Simulation summary

compound & symmetry & case & functional & remark & ⁶⁹Ga isotropic hyperfine coupling [MHz] & Ga-69 dipolar hyperfine constant A_dip (A∥ = A_iso + 2A_dip) [MHz] \\
\hline
wurtzite GaN & No. 186 & Fe_{Ga}–Sn_{Ga}, charge +1, spin 5/2, about Cs symmetry, nucleus: Ga with 4 N at 1.94 to 1.95 Å, 3.17 Å from the atom with the most spin, mean of 2 alike & PBEsol on HSE06 geometries & the isotropic part lacks core polarization & 8.94 & 1.24 \\